First-principles data

Calculations on SnIn2HgI4 (C2/m) with r2SCAN+rVV10 yield a tin 5s band centre (filled states only, valence band top at zero) of -5.88 eV, a Sn 5p electron count per atom (filled states) of 1.7, an I 5p electron count per atom (filled states) of 5.2 and an iodine 5p band centre (filled states only, valence band top at zero) of -2.58 eV.
With r2SCAN+rVV10, we obtain for EuBa2I6 (P-62m) an iodine 5p band centre (filled states only, valence band top at zero) of -3.68 eV.
Calculations on AuTl5Cl4 (I4/m) with r2SCAN+rVV10 yield a chlorine 3p band centre (filled states only, valence band top at zero) of -3.42 eV.
With r2SCAN+U+rVV10, we obtain for In2MnCl4 (Pbam) a chlorine 3p band centre (filled states only, valence band top at zero) of -3.45 eV.
With r2SCAN+rVV10, we obtain for SnCdTl2Se4 (I-42m) a tin 5s band centre (filled states only, valence band top at zero) of -8.26 eV, a Sn 5p electron count per atom (filled states) of 2.1, a Se 4p electron count per atom (filled states) of 4.6 and a selenium 4p band centre (filled states only, valence band top at zero) of -2.39 eV.
Calculations on SnIn2CdBr6 (P4mm) with r2SCAN+rVV10 yield a tin 5s band centre (filled states only, valence band top at zero) of -5.63 eV, a Sn 5p electron count per atom (filled states) of 1.5, a Br 4p electron count per atom (filled states) of 5.5 and a bromine 4p band centre (filled states only, valence band top at zero) of -3.02 eV.
Calculations on RbTlCu2Se2 (Cmcm) with r2SCAN+rVV10 yield a copper 3d band centre (filled states only, valence band top at zero) of -2.19 eV, a Se 4p electron count per atom (filled states) of 4.8 and a selenium 4p band centre (filled states only, valence band top at zero) of -2.31 eV.
With r2SCAN+rVV10, we obtain for BiBa2SbS5 (Cmc21) an antimony 5s band centre (filled states only, valence band top at zero) of -8.81 eV, a Sb 5p electron count per atom (filled states) of 2.4, a S 3p electron count per atom (filled states) of 5.0 and a sulfur 3p band centre (filled states only, valence band top at zero) of -3.06 eV.
With r2SCAN+rVV10, we obtain for AuYSrTe3 (Pnma) a tellurium 5p band centre (filled states only, valence band top at zero) of -2.60 eV.
Calculations on SnKS3 (P-1) with r2SCAN+rVV10 yield a sulfur 3p band centre (filled states only, valence band top at zero) of -2.31 eV.
Calculations on K4BaP2S8 (Ibam) with r2SCAN+rVV10 yield a sulfur 3p band centre (filled states only, valence band top at zero) of -1.77 eV.
With r2SCAN+U, we obtain for PuCoCsCl6 (C2) a plutonium 5f band centre (filled states only, valence band top at zero) of -0.57 eV, a Cl 3p electron count per atom (filled states) of 5.5 and a chlorine 3p band centre (filled states only, valence band top at zero) of -2.79 eV.